At the r2SCAN+rVV10 level, a 2-atom Pt cluster on monolayer MoSe2 (lowest flat-lying form) (remark: the flat form isn't level) shows a min. d(Pt–Pt), intracluster of 2.64 angstrom, a d_min to surface Se of 2.28 angstrom, a q_B(cluster) of -0.31 e, a cluster net spin magnetic moment from Hirshfeld analysis of 0.0 μ_B and a binding energy of the cluster to the surface, relative to the free cluster in the same frozen geometry (positive if bound) of 3.27 eV.